Computed values

formula  space group  case  functional  result
MgCoGa2  P21/c  -  SevenNet-l3i5 (machine-learned potential)  bulk modulus K 92 GPa
LiOsF6  R-3  (10-10) surface, 4.6 Å film  WC  E_vac − E_CBM 6.69 eV